DFT results

* the aqueous conversion of [VOF(H2O)4]⁺ (distorted octahedral, doublet) to [VOF(H2O)3]⁺ (square pyramidal, doublet), balanced by liquid water: LC-ωPBE-D3(BJ)/SMD//B3LYP-D4 with no outer waters (remark: not checked against measurements) standard Gibbs energy change at 25 °C 4.4 kJ/mol
* P21/c monoclinic Hf0.5Zr0.5O2 with cation-site La (3.12%) and anion-site F (1.56%), zero pressure, one Zr16Hf15LaO63F SQS: GGA-PBEsol (remark: not checked against measurements) computed band gap (counting any defect levels) 3.75 eV
* Ir (space group Fm-3m), unsupported (111) film with a thickness of 1.11 nm, made, 5 ML thick: r²SCAN (remark: its moments are unsure) density of states at the Fermi level 1.01 states/(eV atom)
* the aqueous cleavage of the Si-C bond of Si(OH)3-CH2Cl (a cluster model of a low-k film, as made or after a plasma) by acid hydrolysis with H3O⁺, 3 further explicit waters, etchant at 1 mol/L, an alternative to the lowest path found, associative path: DLPNO-CCSD(T)/CBS//B3LYP-D4 plus ωB97M-V/SMD solvation (remark: this method missed its lab check; probably too high, as the hydronium must stay beside the bond) Gibbs energy barrier at 25 °C (largest rise from the reactants or any minimum reached first) 211.6 kJ/mol
* gas-phase dissociation W(CO)4(NCMe)⁺ → W(CO)4⁺ + MeCN, NCMe: acetonitrile: ωB97M-V//ωB97X-D3(BJ) (remark: not checked against measurements; far from the other functionals) dissociation energy at 0 K 2.57 eV
* gas-phase dissociative ionization e⁻ + NiCl2(thf) → NiCl2⁺ + THF + 2 e⁻, thf: tetrahydrofuran: ωB97M-V//ωB97X-D3(BJ) (remark: not checked against measurements; a ground state's spin is unsure; spin-contaminated) thermochemical threshold energy at 0 K 12.44 eV
* dissociative electron capture by gaseous IrBr3 to give IrBr2 + Br⁻: ωB97M-V//ωB97X-D3(BJ) (remark: not checked against measurements) thermochemical threshold energy at 0 K -1.41 eV
* Si4O5N2 on (001) silicon, Si dangling bond (backed by three Si, a model of the Pb1 centre) with added O near the interface, 1.1 Å from interface 2 on the Si side: r²SCAN (remark: one site in one model; shallow levels aren't counted; a lower structure may be missing; the passivant also bonds to other atoms) stable charge across the gap of Si -1 e
* isolated system of one neutral silver atom and one neutral lutetium atom, spin-polarized (unrestricted), lowest state found: scalar-relativistic r2SCAN expectation value of S² (0.9 Å apart) 2.02, expectation value of S² (1 Å apart) 2.02, expectation value of S² (1.1 Å apart) 2.01, expectation value of S² (1.2 Å apart) 2.03, expectation value of S² (1.3 Å apart) 2.07, expectation value of S² (1.4 Å apart) 2.01
* amorphous SiO2 sandwiched between W(110) electrodes with 1.8 additional O atoms/nm², W atom (bonded to 2 O at 2.04 to 2.25 Å and 7 W at 2.60 to 3.19 Å; in the electrode's outer plane) in a stack: PBEsol ΔSCF on r2SCAN geometries (remark: atoms' shifts narrowly missed their lab check; one small model of the interface; the stack has a lower, rebuilt form) core-level W 4f7/2 binding energy (from the Fermi level, calibrated to one measured line) 31.22 eV, core-level W 4f binding-energy shift (relative to the mean line inside the electrode) 0.06 eV, initial-state part of the W 4f shift (relative to the mean line inside the electrode) 0.23 eV, final-state (screening) part of the W 4f shift (relative to the mean line inside the electrode) -0.17 eV
* fluorinated α-Al2O3(0001), with 10.2 F per nm², reaction AlI* + 2 F* → Al vacancy + AlF2I(g) at a top Al atom (originally bonded to 3 F and 3 O), in a rebuilt form of the surface, 1.37 nm² cell: RPBE//r2SCAN+rVV10 (remark: not checked against measurements; the starting site has a lower form; the surface has many rebuilt forms, and lower ones may exist) desorption energy of the etch product 2.55 eV
* underdense amorphous InGaZnO4 of density 5.53 g/cm³, O atom (bonded to 1 In, 1 Ga and 1 Zn; to 1 In, 1 Ga and 2 Zn without the defect; 3.48 Å from the defect) at interstitial H (charge +1; as a hydroxyl; nearest metals Ga at 2.5 Å, In at 2.7 Å, In at 2.7 Å, In at 2.8 Å and Zn at 3.1 Å): LAK on r2SCAN geometries (remark: such values missed their lab check; a learned potential made the glass; the sign means little, as η is near 1) quadrupole coupling C_Q of ¹⁷O 3.38 MHz
* a 4-atom Ru cluster on bare monoclinic HfO2(-111), lowest form found, unreacted with the surface: rev-vdW-DF2 (remark: the same calculation in r2SCAN+rVV10 missed its lab check; rests on an intact structure that is metastable against reacting with the surface) binding energy per atom against isolated adatoms (positive if bound) 1.47 eV, energy to detach one atom as an isolated adatom 2.34 eV
* gas-phase DI process e⁻ + B(CF3)Cl2 → 2e⁻ + BCl2⁺ + CF3: B2GP-PLYP-D3(BJ)//ωB97X-D3(BJ) (remark: not checked against measurements) thermochemical threshold energy at 0 K 11.50 eV
* dissociative electron capture by gaseous Al(O)H to give AlO + H⁻: ωB97M-V//ωB97X-D3(BJ) (remark: not checked against measurements) thermochemical threshold energy at 0 K 2.34 eV
* SiHI2* → SiHI* + I* on Ni/Si-terminated NiSi(111): optB88-vdW//rev-vdW-DF2 (remark: the same calculation in rev-vdW-DF2 missed its lab check) activation barrier from the adsorbed reactant 0.10 eV
* amorphous oxide with a metal composition of In:Ga:Zn = 1:1:2, O atom (bonded to 2 Ga and 1 Zn; 2.76 Å from the defect) at interstitial H (charge -1; as H on metal; nearest metals Zn at 1.7 Å, Zn at 1.7 Å, Ga at 2.5 Å, Zn at 3.0 Å and Ga at 3.2 Å): HSE06 on r2SCAN geometries (remark: such values missed their lab check; a learned potential made the glass; usually not the lowest form at this charge) quadrupole coupling C_Q of ¹⁷O 5.17 MHz
* amorphous oxide with a metal composition of In:Ga:Zn = 1:1:4, 11 O atoms (those within 4 Å of the defect) at an O vacancy holding one H (charge -1; as H on metal; the missing O was bonded to 1 Ga and 3 Zn; nearest metals Ga at 1.7 Å, Zn at 2.0 Å, Zn at 2.5 Å, Zn at 2.6 Å and Zn at 3.3 Å): r²SCAN (remark: not checked against measurements; a learned potential made the glass; it may ionize in a larger cell; metals trap two of the electrons, and in HSE06 such forms are almost never as stable as charge +1; includes a lasting rearrangement of the glass; without the cell's charged background, about 0.2 eV higher per unit of positive charge) mean initial-state O 1s binding-energy shift (relative to the same atoms without the defect) -0.04 eV
* α-cristobalite SiO2(101) slab terminated by 4.9 single Si–OH groups per nm² of surface, etch step (*O)3SiF + HBr(g) → (*O)2SiBrF + *OH (HBr breaking the Si-O back bond), 1.63 nm² supercell: HSE06-D3(BJ)//r2SCAN+rVV10 with a CCSD(T) cluster correction (remark: not checked against measurements) adsorption energy before reaction (negative if bound) -0.35 eV, reaction energy (from the separated reactants to the product) 1.01 eV
* GaAs (space group F-43m), ordered alloy with Be on 1 of 8 Ga sites, neutral Ga7BeAs8 cell of symmetry F-43m, in shear on (111) along [11-2], other stresses relaxed: r²SCAN volume change (at 42% shear strain) -4.0 %, volume change (at 45.5% shear strain) -4.9 %
* Al(CH3CH(CH2)CH3)2F* → Al(CH3CH(CH2)CH3)F* + CH3CH(CH2)CH3* on the Al-terminated Al3Ta(110) surface: rev-vdW-DF2 (remark: this method missed its lab check) activation barrier from the adsorbed reactant 0.56 eV, energy of the transition state relative to the gas-phase reactant -1.36 eV
* gas-phase reaction CH3C(CH2)NH2 → CH3C(CH2)NH + H: ωB97M-V//PBE0-D3(BJ) reaction enthalpy at 298 K 374.9 kJ/mol
* SiGe (space group F-43m) doped with 3.7×10²⁰ cm⁻³ N occupying 1.56% of the Si sublattice, non-SOC calculation, ordered alloy host at its undoped r2SCAN lattice constants, periodic neutral impurity array: TASK on r2SCAN geometries (remark: not checked against measurements) band velocity relative to the undoped band's (corrected for the array's band folding, conduction band, at the level that one electron per dopant would reach) 0.93, spectral weight kept by the unfolded band (conduction band, at the level that one electron per dopant would reach) 87 %, share of the band on N (conduction band, at the level that one electron per dopant would reach) 2.2 %, share of the band on the replaced atom before doping (conduction band, at the level that one electron per dopant would reach) 0.7 %
* Si(nPr)Cl3 adsorbed on bare Cu2O(111), coverage 0.81 per nm², intact: r2SCAN+rVV10 (remark: not checked against measurements; at best metastable, as a reacted form is lower in r2SCAN+rVV10) adsorption energy (negative if bound) -1.10 eV